Cu2O(100) with 5.6 bridging OH/nm² (model of native copper oxide), HfCl4 adsorbed on a full inhibitor layer of 3-hexyne (bound by hexyne + H* → C6H11*; 2.8 per nm²), less one molecule per cell,, supercell area of 1.43 nm² / rev-vdW-DF2//r²SCAN+rVV10 (remark: not checked against measurements; includes a rearrangement of the surface) / molecular adsorption energy, E(surface + molecule) − E(surface) − E(molecule): -0.95 eV